DFT results

r2SCAN+rVV10 with HSE06 band edges gives P-3m1 Co2AlSi2(01-11) on P-4m2 Si3Ge(112) [diamond structure (110)] (remark: this method failed a lab check: a barrier's change between two metals on one substrate) a Schottky barrier Φn of 0.56 eV and a Schottky barrier Φp of 0.26 eV.
r2SCAN+rVV10 with HSE06 band edges gives Gd2BiO2(001) (I4/mmm) on Si3N4(10-10) (P6_3/m) (remark: this method failed a lab check: a barrier's change between two metals on one substrate; 4f levels left out) a Schottky barrier Φn of 3.51 eV and a Schottky barrier Φp of 2.28 eV.
r2SCAN+rVV10 with HSE06 band edges gives MgAu(100) (Pm-3m) on ZrO2(100) (Pca2_1) (remark: this method failed a lab check: a barrier's change between two metals on one substrate) a Schottky barrier Φn of 0.69 eV and a Schottky barrier Φp of 4.81 eV.
r2SCAN+rVV10 with HSE06 band edges gives the TaN(100)–ML WSSe (S side down) interface (remark: this method failed a lab check: a barrier's change between two contacts, against spectra) a Schottky barrier Φn of 0.445 eV and a Schottky barrier Φp of 1.485 eV.
r2SCAN+rVV10 with HSE06 band edges predicts that Ni3B(010) (Pnma) on SiGe(110) (F-43m) (remark: this method failed a lab check: a barrier's change between two metals on one substrate) has a Schottky barrier Φn of 0.75 eV and a Schottky barrier Φp of 0.26 eV.
r2SCAN+rVV10 with HSE06 band edges gives Pm-3m TbHg(110) on Ima2 Ca2Ga2O5(010) (remark: this method failed a lab check: a barrier's change between two metals on one substrate; 4f levels left out) a Schottky barrier Φn of 0.40 eV and a Schottky barrier Φp of 3.60 eV.
r2SCAN+rVV10 with HSE06 band edges gives Cu3Au(111) on BeO(11−20) (wurtzite structure) a Schottky barrier Φn of 5.20 eV.
r2SCAN+rVV10 with HSE06 band edges gives NiS(10-11) (R3m) on RbPrSe2(10-14) (R-3m) (remark: this method failed a lab check: a barrier's change between two metals on one substrate; 4f levels left out) a Schottky barrier Φn of 1.32 eV and a Schottky barrier Φp of 1.19 eV.
r2SCAN+rVV10 with HSE06 band edges gives TbZn(110) (Pm-3m) on ZnSnAs2(110) (I-42d) (remark: this method failed a lab check: a barrier's change between two metals on one substrate; 4f levels left out) a Schottky barrier Φn of 0.04 eV and a Schottky barrier Φp of 0.60 eV.
r2SCAN with hybrid band edges predicts that a-Si0.6Ti0.4O2 in contact with 4H-SiC (remark: a learned potential made the glass; this method failed a lab check: barrier for electrons) has a conduction band offset Ec(Si0.6Ti0.4O2) − Ec(4H-SiC) of 1.088 eV.
r2SCAN+rVV10 with HSE06 band edges gives NiSi2(111) (Fm-3m) on Ca4As2O(001) (I4/mmm) (remark: this method failed a lab check: a barrier's change between two metals on one substrate) a Schottky barrier Φn of 0.79 eV and a Schottky barrier Φp of 1.07 eV.
r2SCAN+rVV10 with HSE06 band edges gives Ho(10-11) (P6_3/mmc) on ScAuSn(110) (F-43m) (remark: this method failed a lab check: a barrier's change between two metals on one substrate; 4f levels left out) a Schottky barrier Φn of 0.24 eV and a Schottky barrier Φp of -0.08 eV.
r2SCAN+rVV10 with HSE06 band edges gives a film of Rh(001) on polar orthorhombic hafnia-structured HfO2(110) a Schottky barrier Φn of 3.14 eV.
r2SCAN+rVV10 with HSE06 band edges predicts that NbTe4(111) (P4/mcc) on In6WO12(0001) (R-3) (remark: this method failed a lab check: a barrier's change between two metals on one substrate) has a Schottky barrier Φn of 0.32 eV and a Schottky barrier Φp of 3.40 eV.
r2SCAN with HSE06 band edges gives GaN(0001) with a Ru2Si overlayer (remark: this method failed its lab check) a Schottky barrier Φn of 1.43 eV and a Schottky barrier Φp of 1.73 eV.
r2SCAN with HSE06 band edges gives O-terminated diamond(100) with a La4Rh3 overlayer (remark: this method failed its lab check) a Schottky barrier Φn of 3.15 eV and a Schottky barrier Φp of 2.15 eV.